Computed values

the study of doping limits (r2SCAN, against HSE06's band edges) gives MgHfO3 (space group R3c) a n-type doping limit below the conduction-band bottom of 1.24 eV and a p-type doping limit above the valence-band top of 2.22 eV.